DFT results

r²SCAN ΔSCF on r²SCAN+rVV10 geometries gives a surface Al atom (bonded to 4 O and F, and to O of the adsorbate; 1.8 Å below the adsorbate-free surface's top heavy atom) beside intact adsorbed RuO4 on Al2O3 (amorphous, 7.2 surface F per nm²) (coverage 0.90 per nm²) (remark: its lab check passed, but had no case like this; one small patch, and a learned potential made the glass; the surface is metastable, as it has a lower form) a XPS chemical shift of Al 2p3/2 from the substrate component of 0.67 eV, an initial-state Al 2p3/2 chemical shift referenced to the substrate signal of 0.63 eV and an Al 2p3/2 final-state shift vs. the substrate line of 0.04 eV.